HSE06 gives NbFeRuAl (space group P4/nmm) a calculated E$_{g}$ (direct) of 0.66 eV.

HSE06 gives tetragonal Cd$_{2}$(CN$_{2}$)S (space group P-4m2) a calculated E$_{g}$ (direct) of 3.18 eV, a density of 4.08 g/cm3 and a decomposition energy (negative if stable) of 104 meV/atom.

HSE06 predicts that tetragonal CuPN$_{2}$ (space group I-4m2) has a calculated E$_{g}$ (direct) of 2.99 eV.

r2SCANh gives tetragonal Pb$_{4}$La$_{4}$Ti$_{7}$O$_{24}$ (space group I4/mmm) a calculated E$_{g}$ (direct) of 2.88 eV and a density of 7.15 g/cm3.